Simulation summary

1. free-standing (111) slab of polar orthorhombic (Pca21) ZrO<sub>2</sub> with 5 cation layers, P ∥ c, 1×2 cell, 1 O²⁻ moved (P− face → P+ face) per 92 Å²: r2SCAN+rVV10 (remark: not checked against measurements) cation layer 1 effective coordination number (layers numbered from the +P face) 5.4, cation layer 2 effective coordination number (layers numbered from the +P face) 6.8, cation layer 3 effective coordination number (layers numbered from the +P face) 6.8, cation layer 4 effective coordination number (layers numbered from the +P face) 6.7, cation layer 5 effective coordination number (layers numbered from the +P face) 5.5
2. free-standing (001) slab of polar orthorhombic (Pca21) HfO<sub>2</sub> with 6 cation layers, polar axis c, with 1 × (3 O replaced by 2 N) on each face per 26 Å² cell, faces named by its polarization as cut: r2SCAN+rVV10 (remark: not checked against measurements; the film left that phase as it relaxed, and what it became depends on the search) cation layer 1 effective coordination number (layers numbered from the +P face) 4.9, cation layer 2 effective coordination number (layers numbered from the +P face) 5.9, cation layer 3 effective coordination number (layers numbered from the +P face) 6.8, cation layer 4 effective coordination number (layers numbered from the +P face) 6.8, cation layer 5 effective coordination number (layers numbered from the +P face) 6.2, cation layer 6 effective coordination number (layers numbered from the +P face) 4.8
3. free-standing (011) slab of polar orthorhombic (Pca21) Hf<sub>0.5</sub>Zr<sub>0.5</sub>O<sub>2</sub> with 7 cation layers, P ∥ c, alternating Hf/Zr planes, unpassivated: r2SCAN+rVV10 (remark: not checked against measurements; it may have no barrier to the lower form; only metastable) cation layer 1 effective coordination number (layers numbered from the +P face) 5.3, cation layer 2 effective coordination number (layers numbered from the +P face) 6.7, cation layer 3 effective coordination number (layers numbered from the +P face) 6.2, cation layer 4 effective coordination number (layers numbered from the +P face) 6.4, cation layer 5 effective coordination number (layers numbered from the +P face) 6.5, cation layer 6 effective coordination number (layers numbered from the +P face) 6.4
4. free-standing α-Al<sub>2</sub>O<sub>3</sub>(0001) slab (corundum, R-3c) with 8 cation layers, indices for (a, b, c) = (4.8, 4.8, 13.0) Å, 3 H<sub>2</sub>O(ads) per 20 Å² on each side: r2SCAN+rVV10 (remark: not checked against measurements) effective coordination number (ECoN) of cation layer 1, counted from the surface (average of the two surfaces) 5.7, effective coordination number (ECoN) of cation layer 2, counted from the surface (average of the two surfaces) 5.8, effective coordination number (ECoN) of cation layer 3, counted from the surface (average of the two surfaces) 5.8, effective coordination number (ECoN) of cation layer 4, counted from the surface (average of the two surfaces) 5.8
5. free-standing (110) film of 7 cation layers cut from zinc blende (F-43m) ZnO, indexing cell: 4.5 × 4.5 × 4.5 Å, adsorbates: none: r2SCAN+rVV10 (remark: not checked against measurements) effective coordination number (ECoN) of cation layer 1, counted from the surface (average of the two surfaces) 2.9, effective coordination number (ECoN) of cation layer 2, counted from the surface (average of the two surfaces) 4.0, effective coordination number (ECoN) of cation layer 3, counted from the surface (average of the two surfaces) 4.0, effective coordination number (ECoN) of cation layer 4, counted from the surface (average of the two surfaces) 4.0
6. free-standing (100) film of 2 cation layers cut from body-centred tetragonal (P42/mnm) GaN, indexing cell: 5.5 × 5.5 × 3.2 Å, adsorbates: none: r2SCAN+rVV10 (remark: not checked against measurements) effective coordination number (ECoN) of cation layer 1, counted from the surface (average of the two surfaces) 3.2
7. a free-standing (110) film of 10 cation layers cut from rock salt (Fm-3m) MgO, 2×2 cell, with 2 NH3 taken up on each face per 50 Å² cell: r2SCAN+rVV10 (remark: not checked against measurements) effective coordination number (ECoN) of cation layer 1, counted from the surface (average of the two surfaces) 4.7, effective coordination number (ECoN) of cation layer 2, counted from the surface (average of the two surfaces) 5.9, effective coordination number (ECoN) of cation layer 3, counted from the surface (average of the two surfaces) 6.0, effective coordination number (ECoN) of cation layer 4, counted from the surface (average of the two surfaces) 6.0, effective coordination number (ECoN) of cation layer 5, counted from the surface (average of the two surfaces) 6.0
8. free-standing (0001) film of 6 cation layers cut from layered hexagonal (P63/mmc) AlN, indexing cell: 3.3 × 3.3 × 4.1 Å, adsorbates: none: r2SCAN+rVV10 (remark: not checked against measurements) effective coordination number (ECoN) of cation layer 1, counted from the surface (average of the two surfaces) 3.9, effective coordination number (ECoN) of cation layer 2, counted from the surface (average of the two surfaces) 4.6, effective coordination number (ECoN) of cation layer 3, counted from the surface (average of the two surfaces) 4.7